A C atom (in C3H9Si; bonded to 3 H and Si; one of 3 alike) of the adsorbed product of the step SiHMe3 → SiMe3* + H* on bare Al(111) (coverage 0.91 per nm²) was studied in r2SCAN+rVV10 (remark: the product may have lower forms), where its smallest bonded C–H distance equals 1.09 Å, its longest C–H bond length equals 1.10 Å, its d_C-Si equals 1.88 Å and its height above the topmost non-hydrogen atom of the adsorbate-free surface equals 3.5 Å.
Within r2SCAN+rVV10, a C atom (in a molecule with no bond to the surface; bonded to 2 H, N and C; one of 4 alike) of intact adsorbed Zr(NEtMe)4 on silylated SiO2 (α-cristobalite, (101) face) with 2.4 –OSi(CH₃)₃ and 2.4 residual OH per nm² (coverage = 0.61/nm2) (remark: one of several forms of this termination) is found to have a smallest bonded C–H distance of 1.10 Å, a longest C–H bond length of 1.11 Å, a d_C-N of 1.44 Å, a r(C-C) of 1.52 Å and a height above the topmost non-hydrogen atom of the adsorbate-free surface of 4.7 Å.
Within r2SCAN+rVV10, a C atom (bonded to 3 H and Si, and to Ta of the surface) of intact adsorbed SiMe3(NHSiMe3) on clean Ta(110) surface (coverage = 0.81/nm2) is found to have a smallest bonded C–H distance of 1.09 Å, a longest C–H bond length of 1.11 Å, a d_C-Si of 1.86 Å, a bond length between adsorbate C and surface Ta of 2.78 Å and a height above the topmost non-hydrogen atom of the adsorbate-free surface of 2.8 Å.
Within r2SCAN+rVV10, a C atom (bonded to 3 H, and to Al of the surface) of intact adsorbed GaMe3 on Al2O3 (amorphous, bare surface) (coverage = 0.90/nm2) (remark: one small patch, and a learned potential made the glass; partly dissociated, with a bond stretched by over 18%; at best metastable, as a reacted form is lower) is found to have a smallest bonded C–H distance of 1.09 Å, a longest C–H bond length of 1.10 Å, a bond length between adsorbate C and surface Al of 2.03 Å and a height above the topmost non-hydrogen atom of the adsorbate-free surface of 1.8 Å.